Q: What does DFT (r2SCAN) give for Ca<sub>3</sub>Pd<sub>4</sub>Sn<sub>4</sub> in I-43m?
A: The average volume of calcium atoms by Bader partitioning is 16.3 Å3, the average volume of palladium atoms by Bader partitioning is 23.8 Å3 and the average volume of tin atoms by Bader partitioning is 30.5 Å3.